DFT results

Q: What does MACE-MPA-0 (machine-learned potential) give for Li₃Ca₃CdPb (space group R3̄m)?
A: The wavenumber of the lowest-lying optical phonon at the Brillouin zone centre (negative if imaginary) is -81.49 cm⁻¹.

Task: estimate the rigid-ion Morse (force field) result for Zn₄Sn₂SiGeO₁₂ (space group R3) (at 2.5 GPa).
Answer: cell volume per atom 10 Å³/atom

Q: What does PBE give for TaNbN (space group P4/nmm) (uniaxial ε_[110] = +1.6%, ε_⊥ = 0)?
A: The DOS within ~0.2 eV of E_F is 0.532 states/eV per atom.

Q: What does PBEsol give for cobalt monohydride (space group Fm3̄m)?
A: The DOS within ~0.2 eV of E_F is 0.601 states/eV per atom, the Fermi velocity averaged over the Fermi surface is 3.673 10⁵ m/s, the spin polarization near the Fermi level is -56.35 %, the isotropic shear modulus μ (Hill approximation) is 129.9 GPa, the modulus of elasticity (Hill average) is 329.7 GPa and the elastic tensor component C11 is 407.5 GPa.